First-principles data

Q: What does PET-MAD (a learned potential) give for a Σ5(310) grain boundary in Mo with C in hole 1 and O in hole 2 and O for its tight atom?
A: The mean segregation energy ΔE_seg per point defect is -2.29 eV and the excess volume per unit area is 1.81 angstrom.

Task: estimate the PET-MAD (a learned potential) result for the C-doped Σ13(510) Mo grain boundary (interstitial positions 1 and 2 + tight substitutional position).
Answer: mean segregation energy ΔE_seg per point defect -1.38 eV, GB energy -0.938 J m-2 and excess volume per unit area 0.832 angstrom

Task: estimate the PET-MAD (a learned potential) result for a Σ17(410) grain boundary in Cu with C in hole 2 and C for its roomy atom and S for its tight atom.
Answer: mean segregation energy ΔE_seg per point defect -1.08 eV, GB energy -1.02 J m-2 and excess volume per unit area 1.39 angstrom

Task: estimate the PET-MAD (a learned potential) result for a Σ17(410) grain boundary in Cu with vacancies at both the loose site and the tight site.
Answer: mean segregation energy ΔE_seg per point defect -0.335 eV, GB energy 1.99 J m-2 and excess volume per unit area 0.842 angstrom

Task: estimate the PET-MAD (a learned potential) result for a (11-22) grain boundary in Ru with C in hole 1 and C in hole 2.
Answer: mean segregation energy ΔE_seg per point defect -0.362 eV, GB energy 0.0451 J m-2 and excess volume per unit area 0.511 angstrom

Q: What does PET-MAD (a learned potential) give for a Σ3(111) grain boundary in Mo with S at interstitial site 3?
A: The mean segregation energy ΔE_seg per point defect is -2.29 eV, the GB energy is -0.331 J m-2 and the excess volume per unit area is 0.897 angstrom.

Q: What does PET-MAD (a learned potential) give for the Cu Σ17(223) GB with interstitial S at site 1?
A: The mean segregation energy ΔE_seg per point defect is 0.239 eV, the GB energy is 0.858 J m-2 and the excess volume per unit area is 0.701 angstrom.

Task: estimate the r²SCAN result for a Σ11(113) CSL boundary in Co with N occupying interstice 1 in a 2-fold enlarged cell.
Answer: mean segregation energy ΔE_seg per point defect -0.555 eV and GB energy 0.133 J m-2

Task: estimate the r²SCAN (on a learned potential's structure, coarse mesh, grain ang: 14, relaxed ang: 10) result for a Ru (20-23) grain boundary with C at interstitial site 3, substitutional S at the loose site and a vacancy at the tight site.
Answer: mean segregation energy ΔE_seg per point defect -1.52 eV and GB energy 0.934 J m-2

Task: estimate the PET-MAD (a learned potential) result for the Ir Σ11(113) GB with B substituted at its most open site.
Answer: mean segregation energy ΔE_seg per point defect -0.943 eV, GB energy -0.774 J m-2 and excess volume per unit area 0.476 angstrom

Task: estimate the PET-MAD (a learned potential) result for Ru (10-14) GB structure 2 with a vacancy V_Ru at the loose site.
Answer: mean segregation energy ΔE_seg per point defect 0.0402 eV, GB energy 2.91 J m-2 and excess volume per unit area 0.838 angstrom

Q: What does PET-MAD (a learned potential) give for a Σ9(221) grain boundary in Cu with C in hole 1 and C for its roomy atom?
A: The mean segregation energy ΔE_seg per point defect is -1.21 eV, the GB energy is -1.15 J m-2 and the excess volume per unit area is 0.940 angstrom.